[HSE06 on r²SCAN geometries] amorphous InGaZnO₄ with a low mass density of 5.53 g cm⁻³, Ga atom (neighbours O at 1.84, 1.86, 1.88 and 1.88 Å; nearest metal In at 3.06 Å; 2.42 Å from the defect) at an O vacancy holding two H (charge +1; as two H on metals; the missing O was bonded to 2 In, 1 Ga and 1 Zn; nearest metals Ga at 1.7 Å, Zn at 2.0 Å, In at 2.6 Å, In at 2.9 Å and Ga at 3.1 Å) (remark: a learned potential made the glass; the structure isn't a minimum in HSE06; this method's Ga and In couplings were 30 to 70% too small in two measured radicals; the isotropic part lacks core polarization; this form is never the stable one in HSE06): isotropic ⁶⁹Ga hyperfine coupling = -53.2 MHz, principal ⁶⁹Ga hyperfine value (smallest in size) = -51.3 MHz, principal ⁶⁹Ga hyperfine value (middle in size) = -53.3 MHz, principal ⁶⁹Ga hyperfine value (largest in size) = -55.1 MHz